Calculated properties

r2SCAN meta-GGA predicts that Sb substituting for S (2-fold site) in a sheet of Sn2S3 (1 in 18) has a substitution energy E_sub of 1.66 eV.
r2SCAN meta-GGA predicts that Sr substituting for Rb (SrRb) in RbKCa2Sb2 in No. 99 (site fraction 1/4) has a substitution energy E_sub of 0.53 eV.